Computed values

quartz (silicon(IV) oxide) in No. 154, oxygen divacancy; PBE0; (0/-) level relative to the valence band maximum 7.73 eV
cubic yttrium sesquioxide in No. 206, antimony substitutional on yttrium, site 8a at 0 0 0; r²SCAN with HSE06 band edges; (2+/0) level relative to the valence band maximum 3.17 eV; (2+/0) level's depth below the conduction band minimum 2.48 eV; (0/2-) level relative to the valence band maximum 4.59 eV; (0/2-) level's depth below the conduction band minimum 1.07 eV